Calculated properties

| Formula | Case | Method | Remark | Result |
|---|---|---|---|---|
| reaction Mo(OH)Cl4* + H* → MoCl4* + H2O* on Mo/Si-terminated tetragonal MoSi2(110) | - | r2SCAN+rVV10//rev-vdW-DF2 | this method puts whole depositions too far uphill | reaction energy (each species adsorbed separately) -0.10 eV |
| the reaction Ir(acac)2* + O* → Ir(CH3C(O)CHC(CH2)O)(acac)* + OH* on Ir(100) | acac: acetylacetonate | rev-vdW-DF2 | this method puts whole depositions too far uphill | reaction energy (each species adsorbed separately) -0.67 eV |
| hydroxylated α-Al2O3(0001), with 15.3 bridging OH per nm² | reaction O-H* + SiF4 → O-SiF3* + HF (first ligand exchange), 1.37 nm² cell | HSE06-D3(BJ)//r2SCAN+rVV10 | not checked against measurements | reaction energy (from the separated reactants to the separated products) -0.17 eV; reaction energy (from the separated reactants to the separated products, at the best site found) -0.34 eV; reaction energy (from the separated reactants to the adsorbed products, before desorption) -0.87 eV; desorption energy of the gaseous product 0.71 eV |
| *CH3CCHC(CH2)O → *CH2C(O)CHC + *CH3 on the Al-terminated (10-11) facet of Ni2Al3 | - | RPBE//rev-vdW-DF2 | not checked against measurements | reaction energy (each species adsorbed separately) -0.93 eV |
| bare AlN(10-10) | etch step *Al + *NH2 + HCl(g) → *Al-Cl + NH3(g) (HCl turning NH2 into NH3; once the site has reacted with 2 HCl), 0.93 nm² cell | rev-vdW-DF2//r2SCAN+rVV10 | not checked against measurements | reaction energy (from the separated reactants to the separated products) 0.33 eV |
| Si-rich hydrogenated amorphous silicon nitride (a-SiN:H, 13 at.% H, Si52N56H16 supercell) | reaction Si-H + H2 → Si-H + H2 of one molecule with one Si-H bond, at one Si–H bond of length 1.48 Å chosen for an energetically low product, with nearest neighbours 2 H and 2 N for the attacked atom and 1 Si for the leaving atom | rev-vdW-DF2 on r2SCAN+rVV10 geometries | the same calculation in r2SCAN+rVV10 missed its lab check on reaction energies; the glass is a bond-switching model; an exchange, so it measures only a rearrangement of the glass | reaction energy (from the free gas and the empty glass, with the by-product removed to the gas, negative if favourable) 0.00 eV |
| H-covered diamond(111) | reaction Cl(g) + H* → HCl(g) (abstraction by a radical) at a surface C atom, 0.88 nm² cell | HSE06-D3(BJ)//r2SCAN+rVV10 with a CCSD(T) cluster correction | not checked against measurements | reaction energy (from the separated reactants to the separated products) 0.08 eV |
| reaction of adsorbed MoF2 with adsorbed H to form adsorbed MoF and adsorbed HF on the Si-terminated (110) facet of Mo5Si3 | - | r2SCAN+rVV10//rev-vdW-DF2 | this method puts whole depositions too far uphill | reaction energy (each species adsorbed separately) 1.18 eV |